crystal  space group  theory  bulk modulus [GPa]
monoclinic MnFe3Ga2  C2/c, #15  DFT-r2SCAN  139
orthorhombic Y2HgTe  Cmcm, #63  DFT-r2SCAN  67
rhombohedral CdSn2Sb2  R-3m, #166  r2SCAN+rVV10  43
NaGdTi2O6  Pmc21  r2SCAN+U  163
SrLa3Te4  Cmmm  r2SCAN+rVV10  54
cubic TiRh3  Pm-3m, #221  DFT-r2SCAN  253
monoclinic K2Zn3SnP4  Cm, #8  r2SCAN+rVV10  49
cubic Cu3Ga  Fm-3m, #225  DFT-r2SCAN  150
monoclinic HfTi2O  C2/c, #15  DFT-r2SCAN  160
Nb2W3  I4/mmm  r2SCAN+rVV10  262
tetragonal MgCdZn2Te4  I-4, #82  r2SCAN+rVV10  46
KVO2(SO4)  P21/c  r2SCAN+U  10